DFT results

InBN2 (R3m, no. 160) by DFT-PBE (remark: doubtful: the cell is unstable against strain in DFT) → elastic constant C11 -940.7 GPa, elastic constant C12 1267 GPa, elastic constant C13 102.1 GPa, elastic constant C33 503.5 GPa, elastic constant C44 20.54 GPa